crystal; space group; case; method; nearest-neighbour O–Sb distance, charge state 0 [Å]; oxygen displacement from the lattice site in the 0 charge state [Å]
orthorhombic Sb2Se3; Pnma; O on Se's site, on the 4c site with 3 Sb neighbours at a mean 2.76 Å; DD-RSH-CAM; 1.99; 0.73